Task: estimate the LAK on r²SCAN geometries result for a Zn atom (bonded to 4 O; to 5 O without the defect; 2.07 Å from the defect) at an O vacancy (charge 0; the missing O was bonded to 1 In, 1 Ga and 2 Zn; nearest metals Zn at 2.1 Å, Ga at 2.2 Å, In at 2.3 Å, Zn at 2.4 Å and Zn at 3.0 Å) in a-InGaZnO₄ at a low density of 4.75 g/cm³ (remark: such values missed their lab check; a learned potential made the glass).
Answer: ⁶⁷Zn NMR quadrupolar coupling parameter C_Q -19.5 MHz